α-cristobalite SiO2(101) slab bearing 4.9 single silanols (≡Si-OH) per square nanometer of surface, band of the O-H stretch of hydrogen-bonded OH bonded to Si (one mode per cell) at the reacting site before the step Ga-O-H* + HfCl4 → Ga-O-HfCl3* + HCl (earlier: GaMe3 binds at O-H and loses Me as CH4, then H2O replaces the grafted group's Me with OH, releasing CH4 (twice)), 1.6 nm² cell
functional: rev-vdW-DF2
remark: not checked against measurements
out-of-plane IR intensity per cell: 130 km/mol